tetragonal Al₂Pt₂Ni₂MnTi [P4̄m2, #115] by r²SCAN + spin-orbit coupling => MAE per unit volume -3.06 MJ/m³, magnetocrystalline anisotropy (MCA) -2.1 meV per magnetic atom, spin part of the magnetisation 0.56 T